First-principles data

We ran the Bethe-Salpeter equation for an X-ray absorption spectrum (on r²SCAN's bands) on ammonium trifluoroberyllate [P21/c] and found that its Bethe–Salpeter Be 1s photoabsorption cross section at the lowest-energy peak is 11.7 Mb.